{"formula": "monoclinic HfO2", "sg": "P21/c", "case": "Ti on Hf's site next to interstitial Li, in its lowest form at each charge", "xc": "r2SCAN", "remark": "not checked against measurements", "relaxation volume for q = -1, EF at the VBM [Å^3]": 4.1, "defect relaxation volume in charge state -1 at EF = E_CBM [Å^3]": 3.2}
{"formula": "diamond cubic elemental silicon", "sg": "#227", "case": "zinc at a substitutional site next to fluorine in an interstitial position (Zn_{Si}–F_{i}), lowest-energy configuration for each charge state", "xc": "DD-r2SCAN", "remark": "the spin is unsure", "relaxation volume for q = +1, EF at the VBM [Å^3]": 15.7, "defect relaxation volume in charge state +1 at EF = E_CBM [Å^3]": 13.0, "slope of defect formation energy vs. (001) biaxial tensile strain, charge state +1, Fermi level at VBM [meV/%]": -123, "lowest slope of formation energy vs. tensile strain among defect orientations, uniaxial stress along [110], charge +1, Fermi level at the valence band maximum [meV/%]": -102, "strain coefficient of the formation energy (tension positive) for uniaxial loading along [110] with free lateral relaxation, most positive over orientations, charge +1, Fermi level at EV [meV/%]": -13}
{"formula": "cubic boron nitride", "case": "beryllium-for-boron substitution next to a magnesium-for-boron substitution (BeB–MgB), lowest-energy configuration for each charge state", "xc": "DD-r2SCAN", "remark": "the pair may not be bound; not checked against measurements", "relaxation volume for q = -2, EF at the VBM [Å^3]": 13.2, "defect relaxation volume in charge state -2 at EF = E_CBM [Å^3]": 12.0, "(dE_f/dε_∥)_min over orientations, (001) biaxial strain, tension positive, q = -2, EF = E_VBM [meV/%]": -549, "maximum dE_f/dε over defect orientations for biaxial tensile strain in the (001) plane, q = -2, EF at the VBM [meV/%]": -496, "lowest slope of formation energy vs. tensile strain among defect orientations, uniaxial stress along [110], charge -2, Fermi level at the valence band maximum [meV/%]": -286, "strain coefficient of the formation energy (tension positive) for uniaxial loading along [110] with free lateral relaxation, most positive over orientations, charge -2, Fermi level at EV [meV/%]": -228}
{"formula": "rutile GeO2", "sg": "P42/mnm", "case": "Al on Ge's site next to Ga on Ge's site, in its lowest form at each charge", "xc": "r2SCAN", "remark": "the pair may not be bound; not checked against measurements", "relaxation volume for q = -2, EF at the VBM [Å^3]": 3.7, "defect relaxation volume in charge state -2 at EF = E_CBM [Å^3]": -12.8, "slope of defect formation energy vs. (001) biaxial tensile strain, charge state -2, Fermi level at VBM [meV/%]": -76, "dE^f/dε under [100] uniaxial tension, charge state -2, EF = EV [meV/%]": -20}
{"formula": "bixbyite In2O3", "sg": "Ia-3", "case": "Ga on In's site next to Mo on In's site, in its lowest form at each charge", "xc": "r2SCAN", "remark": "not checked against measurements", "relaxation volume for q = +1, EF at the VBM [Å^3]": -11.9, "defect relaxation volume in charge state +1 at EF = E_CBM [Å^3]": -6.5}
{"formula": "B1 magnesia", "case": "boron-for-magnesium substitution next to a scandium-for-magnesium substitution (BMg–ScMg), lowest-energy configuration for each charge state", "xc": "HSE06", "remark": "not checked against measurements", "relaxation volume for q = +2, EF at the VBM [Å^3]": 8.1, "defect relaxation volume in charge state +2 at EF = E_CBM [Å^3]": 28.8, "(dE_f/dε_∥)_min over orientations, (001) biaxial strain, tension positive, q = +2, EF = E_VBM [meV/%]": -120, "maximum dE_f/dε over defect orientations for biaxial tensile strain in the (001) plane, q = +2, EF at the VBM [meV/%]": -105, "lowest slope of formation energy vs. tensile strain among defect orientations, uniaxial stress along [110], charge +2, Fermi level at the valence band maximum [meV/%]": -79, "strain coefficient of the formation energy (tension positive) for uniaxial loading along [110] with free lateral relaxation, most positive over orientations, charge +2, Fermi level at EV [meV/%]": -32}
{"formula": "zinc-blende indium(III) phosphide", "sg": "#216", "case": "silver-for-indium substitution (AgIn), lowest-energy configuration for each charge state", "xc": "DD-r2SCAN", "relaxation volume for q = -1, EF at the VBM [Å^3]": -5.3, "defect relaxation volume in charge state -1 at EF = E_CBM [Å^3]": -19.3, "slope of defect formation energy vs. (001) biaxial tensile strain, charge state -1, Fermi level at VBM [meV/%]": 21, "lowest slope of formation energy vs. tensile strain among defect orientations, uniaxial stress along [110], charge -1, Fermi level at the valence band maximum [meV/%]": -10, "strain coefficient of the formation energy (tension positive) for uniaxial loading along [110] with free lateral relaxation, most positive over orientations, charge -1, Fermi level at EV [meV/%]": 32}
{"formula": "2H-aluminium nitride", "case": "lithium-for-aluminum substitution next to a magnesium-for-aluminum substitution (LiAl–MgAl), lowest-energy configuration for each charge state", "xc": "r2SCAN", "remark": "not checked against measurements", "relaxation volume for q = -1, EF at the VBM [Å^3]": 8.7, "defect relaxation volume in charge state -1 at EF = E_CBM [Å^3]": 1.9, "slope of defect formation energy vs. (001) biaxial tensile strain, charge state -1, Fermi level at VBM [meV/%]": -335, "lowest slope of formation energy vs. tensile strain among defect orientations, uniaxial stress along [100], charge -1, Fermi level at the valence band maximum [meV/%]": -145, "strain coefficient of the formation energy (tension positive) for uniaxial loading along [100] with free lateral relaxation, most positive over orientations, charge -1, Fermi level at EV [meV/%]": -107}
{"formula": "ordered Hf0.5Zr0.5O2", "sg": "#7", "case": "magnesium-for-hafnium substitution next to a scandium-for-hafnium substitution (MgHf–ScHf), chemically ordered alloy, most stable configuration at every charge state", "xc": "HSE06", "remark": "not checked against measurements", "relaxation volume for q = -1, EF at the VBM [Å^3]": 3.2, "defect relaxation volume in charge state -1 at EF = E_CBM [Å^3]": 1.5, "slope of defect formation energy vs. (001) biaxial tensile strain, charge state -1, Fermi level at VBM [meV/%]": 24, "dE^f/dε under [100] uniaxial tension, charge state -1, EF = EV [meV/%]": 72}
{"formula": "tetragonal tungsten silicide", "sg": "#139", "case": "bound S–vacancy pair, with the vacancy on the W site,, nearest neighbors of S: 5 Si", "xc": "r2SCAN", "remark": "rough, from a coarse k-mesh", "trace of the relaxation volume tensor [Å^3]": 7.1}
{"formula": "wurtzite GaN", "sg": "P63mc", "case": "Zn on Ga's site next to interstitial H, in its lowest form at each charge", "xc": "DD-r2SCAN", "remark": "not checked against measurements", "relaxation volume in charge state 0 [Å^3]": 6.8, "biaxial strain coefficient of the formation energy, (001) plane, tensile strain positive, charge state q = 0 [meV/%]": -94, "dE_f/dε (uniaxial stress ∥ [100], tensile ε > 0, q = 0) [meV/%]": -32}
{"formula": "rutile SnO2", "sg": "P42/mnm", "case": "Rh on Sn's site, in its lowest form at each charge", "xc": "HSE06", "remark": "not checked against measurements", "relaxation volume in charge state 0 [Å^3]": -5.2}
{"formula": "alpha-quartz SiO2", "sg": "P3221", "case": "S on O's site next to Zr on Si's site, in its lowest form at each charge", "xc": "r2SCAN", "remark": "not checked against measurements", "relaxation volume in charge state 0 [Å^3]": 40.6, "biaxial strain coefficient of the formation energy, (001) plane, tensile strain positive, charge state q = 0 [meV/%]": -176, "strain derivative of the defect formation energy for uniaxial stress along [100] (tensile strain positive), charge state 0, minimum over defect orientations [meV/%]": -120, "rate of change of the formation energy with uniaxial-stress tensile strain along [100], q = 0, highest value over orientations [meV/%]": 15}
{"formula": "rock-salt zirconium mononitride", "sg": "#225", "case": "hafnium-for-zirconium substitution (HfZr)", "xc": "PBEsol", "remark": "not checked against measurements", "trace of the relaxation volume tensor [Å^3]": -0.7, "slope of the defect formation energy versus biaxial strain in the (001) plane (tensile positive) [meV/%]": 20, "dE_f/dε (uniaxial stress ∥ [100], tensile ε > 0) [meV/%]": 8}
{"formula": "Ti2AlN", "sg": "P63/mmc", "case": "B migration by the interstitial mechanism, at the highest saddle for diffusion in three dimensions, B next to 2 N", "xc": "r2SCAN", "remark": "rough, from a coarse k-mesh", "trace of the relaxation volume tensor [Å^3]": 8.9}
{"formula": "zircon-type hafnium orthosilicate", "case": "phosphorus-for-silicon substitution next to a phosphorus-for-silicon substitution (PSi–PSi), lowest-energy configuration for each charge state", "xc": "r2SCAN", "remark": "the pair may not be bound; not checked against measurements", "relaxation volume for q = +2, EF at the VBM [Å^3]": -3.0, "defect relaxation volume in charge state +2 at EF = E_CBM [Å^3]": 5.0, "slope of defect formation energy vs. (001) biaxial tensile strain, charge state +2, Fermi level at VBM [meV/%]": -12, "lowest slope of formation energy vs. tensile strain among defect orientations, uniaxial stress along [100], charge +2, Fermi level at the valence band maximum [meV/%]": -7, "strain coefficient of the formation energy (tension positive) for uniaxial loading along [100] with free lateral relaxation, most positive over orientations, charge +2, Fermi level at EV [meV/%]": -5}
{"formula": "α-aluminium oxide", "sg": "#167", "case": "zirconium-for-aluminum substitution next to a zirconium-for-aluminum substitution (ZrAl–ZrAl), lowest-energy configuration for each charge state", "xc": "HSE06", "remark": "the spin is unsure; not checked against measurements", "relaxation volume in charge state 0 [Å^3]": 23.0, "biaxial strain coefficient of the formation energy, (001) plane, tensile strain positive, charge state q = 0 [meV/%]": -714, "dE_f/dε (uniaxial stress ∥ [100], tensile ε > 0, q = 0) [meV/%]": -250}
{"formula": "rhombohedral LaAlO3", "sg": "R-3c", "case": "Ca on La's site next to Mg on Al's site, in its lowest form at each charge", "xc": "r2SCAN", "remark": "rough, as the host's stress is far from linear; the pair may not be bound; not checked against measurements", "relaxation volume for q = -2, EF at the VBM [Å^3]": 5.7, "defect relaxation volume in charge state -2 at EF = E_CBM [Å^3]": 7.6, "slope of defect formation energy vs. (001) biaxial tensile strain, charge state -2, Fermi level at VBM [meV/%]": -113, "dE^f/dε under [100] uniaxial tension, charge state -2, EF = EV [meV/%]": -25}
{"formula": "orthorhombic iridium monosilicide", "sg": "#62", "case": "interstitial iodine (I_{i}) diffusion, at rest I takes a site of Si and pushes that atom out, at the highest saddle for diffusion within the (100) plane, I next to 2 Ir and 5 Si, host Ir/Si displaced off the lattice sites", "xc": "r2SCAN", "remark": "rough, from a coarse k-mesh", "trace of the relaxation volume tensor [Å^3]": 32.7}
{"formula": "4H-carborundum", "case": "magnesium-for-silicon substitution next to a nitrogen-for-carbon substitution (MgSi–NC), lowest-energy configuration for each charge state", "xc": "r2SCAN", "remark": "not checked against measurements", "relaxation volume in charge state 0 [Å^3]": 4.2, "biaxial strain coefficient of the formation energy, (001) plane, tensile strain positive, charge state q = 0 [meV/%]": -105, "strain derivative of the defect formation energy for uniaxial stress along [100] (tensile strain positive), charge state 0, minimum over defect orientations [meV/%]": -70, "rate of change of the formation energy with uniaxial-stress tensile strain along [100], q = 0, highest value over orientations [meV/%]": 15}
{"formula": "face-centered cubic gold", "case": "beryllium at a substitutional site (BeAu)", "xc": "RPBE", "remark": "the same calculation in PBEsol missed its lab check", "trace of the relaxation volume tensor [Å^3]": -4.6, "slope of the defect formation energy versus biaxial strain in the (111) plane (tensile positive) [meV/%]": 20, "lowest slope of formation energy vs. tensile strain among defect orientations, uniaxial stress along [100] [meV/%]": -14, "highest slope of formation energy vs. tensile strain among defect orientations, uniaxial stress along [100] [meV/%]": 11}
{"formula": "wurtzite zinc(II) oxide", "case": "indium-for-zinc substitution next to a nitrogen-for-oxygen substitution (InZn–NO), lowest-energy configuration for each charge state", "xc": "HSEsol", "remark": "not checked against measurements", "relaxation volume for q = +1, EF at the VBM [Å^3]": 9.3, "defect relaxation volume in charge state +1 at EF = E_CBM [Å^3]": 11.6, "slope of defect formation energy vs. (001) biaxial tensile strain, charge state +1, Fermi level at VBM [meV/%]": -156, "lowest slope of formation energy vs. tensile strain among defect orientations, uniaxial stress along [100], charge +1, Fermi level at the valence band maximum [meV/%]": -48, "strain coefficient of the formation energy (tension positive) for uniaxial loading along [100] with free lateral relaxation, most positive over orientations, charge +1, Fermi level at EV [meV/%]": -40}
{"formula": "cubic yttrium(III) oxide", "sg": "#206", "case": "zirconium-for-yttrium substitution next to an oxygen vacancy defect (ZrY–VO), lowest-energy configuration for each charge state", "xc": "HSE06", "remark": "the spin is unsure; not checked against measurements", "relaxation volume for q = -1, EF at the VBM [Å^3]": 0.5, "defect relaxation volume in charge state -1 at EF = E_CBM [Å^3]": -4.1, "(dE_f/dε_∥)_min over orientations, (001) biaxial strain, tension positive, q = -1, EF = E_VBM [meV/%]": -11, "maximum dE_f/dε over defect orientations for biaxial tensile strain in the (001) plane, q = -1, EF at the VBM [meV/%]": 1, "lowest slope of formation energy vs. tensile strain among defect orientations, uniaxial stress along [110], charge -1, Fermi level at the valence band maximum [meV/%]": -32, "strain coefficient of the formation energy (tension positive) for uniaxial loading along [110] with free lateral relaxation, most positive over orientations, charge -1, Fermi level at EV [meV/%]": 33}
{"formula": "zinc-blende GaP", "sg": "F-43m", "case": "interstitial Ar, in the lowest form on its migration path", "xc": "HSE06", "remark": "not checked against measurements", "relaxation volume in charge state 0 [Å^3]": 26.8}
{"formula": "hexagonal lanthanum(III) oxide", "case": "fluorine-for-oxygen substitution next to a germanium-for-lanthanum substitution (FO–GeLa), lowest-energy configuration for each charge state", "xc": "r2SCAN", "remark": "not checked against measurements", "relaxation volume for q = +2, EF at the VBM [Å^3]": 1.3, "defect relaxation volume in charge state +2 at EF = E_CBM [Å^3]": 1.9, "slope of defect formation energy vs. (001) biaxial tensile strain, charge state +2, Fermi level at VBM [meV/%]": 238, "lowest slope of formation energy vs. tensile strain among defect orientations, uniaxial stress along [100], charge +2, Fermi level at the valence band maximum [meV/%]": 17, "strain coefficient of the formation energy (tension positive) for uniaxial loading along [100] with free lateral relaxation, most positive over orientations, charge +2, Fermi level at EV [meV/%]": 60}
{"formula": "trigonal Ni2Al3", "sg": "#164", "case": "chlorine in an interstitial position (Cl_{i}), ground-state interstitial configuration, 4 Al nearest neighbours of Cl, Ni host atoms displaced from ideal positions", "xc": "r2SCAN", "remark": "rough, from a coarse k-mesh", "trace of the relaxation volume tensor [Å^3]": 15.6}
{"formula": "sphalerite (zinc(II) sulfide)", "case": "silicon in an interstitial position (Si_{i}), in the energetically most favorable arrangement on its migration route", "xc": "PBEsol", "remark": "a rival form or path lies close; not checked against measurements", "relaxation volume in charge state 0 [Å^3]": 26.3}
{"formula": "tetragonal pentatungsten trisilicide", "sg": "#140", "case": "Cl at a vacancy of W near W on Si's site, replacing one 8h Si atom", "xc": "r2SCAN", "defect relaxation volume (192-site supercell) [Å^3]": 10.7, "shortest defect–W distance [Å]": 2.33, "Q_Bader(Cl), defect atom [e]": -0.76}
{"formula": "zinc-blende cadmium(II) telluride", "case": "iodine-for-tellurium substitution (ITe), lowest-energy configuration for each charge state", "xc": "r2SCAN", "remark": "not checked against measurements", "relaxation volume for q = +1, EF at the VBM [Å^3]": 14.3, "defect relaxation volume in charge state +1 at EF = E_CBM [Å^3]": 27.1, "slope of defect formation energy vs. (001) biaxial tensile strain, charge state +1, Fermi level at VBM [meV/%]": -24, "dE^f/dε under [110] uniaxial tension, charge state +1, EF = EV [meV/%]": -12}
{"formula": "trigonal tungsten semicarbide", "sg": "#162", "case": "nitrogen in an interstitial position (N_{i}), a further low-energy defect structure, host C dislodged to an off-lattice position by N taking its site, 6 W and 1 C around the N atom, which lies 0.23 Å from the closest ideal C site", "xc": "r2SCAN", "remark": "rough, from a coarse k-mesh", "trace of the relaxation volume tensor [Å^3]": 4.5}
{"formula": "beta-Ga2O3", "sg": "C2/m", "case": "Be on Ga's site next to Hf on Ga's site, in its lowest form at each charge", "xc": "r2SCAN", "remark": "not checked against measurements", "relaxation volume for q = +1, EF at the VBM [Å^3]": 0.7, "defect relaxation volume in charge state +1 at EF = E_CBM [Å^3]": 7.9}
{"formula": "monoclinic zirconium oxide", "case": "carbon-for-oxygen substitution next to a chlorine-for-oxygen substitution (CO–ClO), lowest-energy configuration for each charge state", "xc": "DD-r2SCAN", "remark": "not checked against measurements", "relaxation volume for q = +3, EF at the VBM [Å^3]": 7.0, "defect relaxation volume in charge state +3 at EF = E_CBM [Å^3]": 7.9, "slope of defect formation energy vs. (001) biaxial tensile strain, charge state +3, Fermi level at VBM [meV/%]": -28, "dE^f/dε under [100] uniaxial tension, charge state +3, EF = EV [meV/%]": 41}